Ni$_{3}$Sc$_{2}$Si$_{5}$ [Ibam]
functional: DFT (r2SCAN)
mean Bader charge (Sc): 1.59 e
mean Bader charge (Ni): -1.00 e
mean Bader charge (Si): -0.03 e